Computed values

* Ti₄C₃N in R3̄m, No. 166, P incorporated on the N sublattice (P(N)), 1 in every 4 substituted: r²SCAN substitution energy 3.5 eV
* In₂AlAs₃ in I4̄m2, No. 119, neutral Al self-interstitial (Alᵢ), 30-atom simulation cell: r²SCAN (remark: doubtful) total magnetization of the cell 0.491 Bohr magnetons, largest local spin magnetic moment μ_spin 0.023 Bohr magnetons
* CSi3 in P3m1, (11-20) surface, 8.4 Å film: CHGNet 0.3.0 (machine-learned potential) surface energy 0.7 J/m²
* ordered PdGe₀.₂₅Si₀.₇₅ in Pm, No. 6: PET-MAD-S 1.6 (machine-learned potential) incompressibility 140 GPa